Calculated properties

In₃AsS₃ (space group No. 8), (010) face, 10.1 Å slab / HSE03 / CBM depth below vacuum 4.3 eV
TlY₂CsSe₄ (space group No. 187), (11-20) face, 10.3 Å slab / HSE06 / CBM depth below vacuum 2.0 eV
HfTiSe4 (space group C2/m), sheet, 1 layer / HSE06+D3(BJ) / CBM depth below vacuum 5.1 eV
InZnRbAs₂ (space group No. 12), (100) face, 6.7 Å slab / HSE06 / CBM depth below vacuum 2.9 eV
ZrNH (space group No. 216), (110) face, 5.3 Å slab / PBEsol / CBM depth below vacuum 3.4 eV
Hg₂Cd₃SeTe₄ (space group No. 44), (100) face, 6.8 Å slab / HSE06 / CBM depth below vacuum 3.8 eV
InZnAgTe₃ (space group No. 8), (010) face, 6.7 Å slab / PBEsol / CBM depth below vacuum 4.2 eV
NaGeP (space group P63mc), (11-20) surface, 9.0 Å film / r²SCAN+rVV10 / CBM depth below vacuum 3.4 eV
LuFrSe₂ (space group No. 166), (11-20) face, 4.1 Å slab / mBEEF / CBM depth below vacuum 2.1 eV
GaAlBAs3 (space group Cm), (010) surface, 9.4 Å film / HSE06 / CBM depth below vacuum 4.2 eV
IrSF, Ni-for-Ir substitution in a sheet, 1 out of 12 / HSE12s (remark: doubtful) / CBM depth below vacuum 5.8 eV
Ga₂In₂S₃Se, two-dimensional structure / WC (remark: doubtful) / CBM depth below vacuum 4.4 eV
IrCeSr₂O₆ (space group No. 14), (010) face, 5.8 Å slab / PBEsol / CBM depth below vacuum 3.9 eV
Be₂SrN₂ (space group No. 140), (100) face, 11.2 Å slab / optB86b-vdW / CBM depth below vacuum 3.2 eV
In₄PAs₃ (space group No. 31), (110) face, 8.3 Å slab / HISS / CBM depth below vacuum 4.0 eV
dehydroxylated pyrophyllite (Al₂Si₄O₁₁) (space group No. 2), two-dimensional structure, 1L nanosheet / LDA / CBM depth below vacuum 2.8 eV
Pb₄GeTe₅ (space group No. 79), (100) face, 15.0 Å slab / HSE06 / CBM depth below vacuum 3.6 eV
ZnMgO₂ (space group No. 51), (100) face, 19.1 Å slab / r²SCAN / CBM depth below vacuum 2.3 eV
CsK2Br3 (space group Immm), (010) surface, 13.7 Å film / PBEsol+D3(BJ) / CBM depth below vacuum 1.6 eV
InNa₅O₄ (space group No. 59), (010) face, 15.2 Å slab / LDA / CBM depth below vacuum 2.5 eV
NaBeP (space group P4/nmm), (100) surface, 11.2 Å film / HSE06 / CBM depth below vacuum 2.0 eV
CdSrBaAs₂ (space group No. 36), (100) face, 9.0 Å slab / HSEsol / CBM depth below vacuum 2.9 eV
HgCdTe₂ (space group No. 122), (110) face, 6.9 Å slab / BLYP / CBM depth below vacuum 3.5 eV
AgLaOSe (space group No. 129), (100) face, 8.2 Å slab / vdW-DF2 / CBM depth below vacuum 3.4 eV